According to HSE06, Nb4Co3Ir5 (space group P2/m) (remark: doubtful: the cell and its end members may not have kept one structure) has a mixing enthalpy with respect to Fd-3m NbCo2 and Fd-3m NbIr2 of -341.8 meV/atom.